crystal	system	method	remark	activation barrier relative to the adsorbed reactant [eV]
reaction Rh(CH2CHCHCH2)(Cp)* → Rh(cyclo[CCHCHCHCH])(CH2CHCHCH2)* + H* on Rh(111) precovered with 7.6 CO per nm²	1.57 nm² cell	r²SCAN+rVV10//rev-vdW-DF2	the same calculation in rev-vdW-DF2 missed its lab check on clean surfaces' barriers; an adsorbate's ring lies on the surface, and has nearly left its metal; the barrier may be too low, as DFT didn't follow the whole path; the slab's lower magnetic state isn't used	0.83